First-principles data

crystal; symmetry; theory; density [g/cm³]; energy above competing phases [meV/atom]; cohesive energy [eV/atom]; observed
monoclinic Na2Se3Sn; Cc, no. 9; r²SCAN+rVV10; 4.12; 22; 3.21; Na2Se3Sn (orthorhombic): density 3.86 g/cm³ (single crystal, calculated from X-ray cell)